According to rev-vdW-DF2, 3-atom Ir cluster on the clean buckled-dimer Si(100)-p(2×2) surface (lowest energy found, reactions with the surface allowed) (remark: the same calculation in r2SCAN+rVV10 missed its lab check; an atom lies within the surface; it reacts with the surface, and a lower structure may well be missing) has a ΔE per atom relative to bulk metal of 0.08 eV and a binding energy per atom relative to free atoms (positive = bound) of 7.63 eV.
At the DFT-PBEsol level, Ru4 cluster on defective freestanding 1L-MoS2, with 1 of every 16 top-face S atoms missing (lowest-lying isomer found, unreacted with the support) (remark: the same calculation in r2SCAN+rVV10 missed its lab check; rests on an intact structure that is metastable against reacting with the surface) shows a ΔE per atom relative to bulk metal of 2.32 eV and a binding energy per atom relative to free atoms (positive = bound) of 5.45 eV.
At the r²SCAN+rVV10 level, Pd_4 cluster on the clean m-HfO2(-111) surface (lowest-lying isomer found, unreacted with the support) (remark: this method missed its lab check; this method wrongly makes the bulk metal magnetic) shows a ΔE per atom relative to bulk metal of 1.43 eV.
At the DFT-PBEsol level, a 2-atom Ir cluster on β-Si3N4(10-10) with 4.5 NH2 and 4.5 NH per nm² (lowest form found, unreacted with the surface) (remark: the same calculation in r2SCAN+rVV10 missed its lab check; a lower flat form between the capping groups may have been missed; rests on an intact structure that is metastable against reacting with the surface) shows a ΔE per atom relative to bulk metal of 4.22 eV and a binding energy per atom relative to free atoms (positive = bound) of 4.16 eV.
At the r²SCAN+rVV10 level, a 5-atom Co cluster on Ir(111) (lowest form found, unreacted with the surface) (remark: this method missed its lab check; the reference is hcp Co, though this method puts fcc lower) shows a ΔE per atom relative to bulk metal of 0.49 eV.
According to DFT-PBEsol, Ir_3/SiO2(101) (α-cristobalite, 4.9 Si-H nm⁻²) (lowest energy found, reactions with the surface allowed) (remark: the same calculation in r2SCAN+rVV10 missed its lab check; it reacts with the surface, and a lower structure may well be missing) has a ΔE per atom relative to bulk metal of 2.48 eV and a binding energy per atom relative to free atoms (positive = bound) of 5.89 eV.
At the DFT-PBEsol level, 4-atom Cu cluster on the clean buckled-dimer Ge(100)-p(2×2) surface (lowest-lying isomer found, unreacted with the support) (remark: the same calculation in r2SCAN+rVV10 missed its lab check; may include a change of the surface itself; an atom lies within the surface) shows a ΔE per atom relative to bulk metal of 0.73 eV, a binding energy per atom relative to free atoms (positive = bound) of 3.34 eV and an energy to split into supported clusters of 2 and 2 atoms of -0.78 eV.
According to r²SCAN+rVV10, a 5-atom Pd cluster on graphene (lowest form found, unreacted with the surface) (remark: this method missed its lab check; this method wrongly makes the bulk metal magnetic) has a ΔE per atom relative to bulk metal of 2.00 eV.
At the r²SCAN+rVV10 level, a supported W_6 cluster on a single layer of WSe2 (lowest-lying isomer found, unreacted with the support) (remark: this method missed its lab check) shows a ΔE per atom relative to bulk metal of 3.54 eV, a binding energy per atom relative to free atoms (positive = bound) of 4.81 eV and an energy to split into supported clusters of 3 and 3 atoms of 7.61 eV.
According to rev-vdW-DF2, a 5-atom Cu cluster on Si0.5Ge0.5(100)-(2×1), with one H on each dimer atom (lowest form found, unreacted with the surface) (remark: the same calculation in r2SCAN+rVV10 missed its lab check; rests on an intact structure that is metastable against reacting with the surface) has a ΔE per atom relative to bulk metal of 1.19 eV, a binding energy per atom relative to free atoms (positive = bound) of 2.41 eV and an energy to split into supported clusters of 3 and 2 atoms of 0.94 eV.
At the DFT-PBEsol level, Au_6 adsorbed on O-for-N substituted TiN(111) (the next N layer fully replaced by O) (lowest-lying isomer found, unreacted with the support) (remark: the same calculation in r2SCAN+rVV10 missed its lab check; a larger cell may hold a lower, longer shape; an idealized termination) shows a ΔE per atom relative to bulk metal of 1.38 eV and a binding energy per atom relative to free atoms (positive = bound) of 2.36 eV.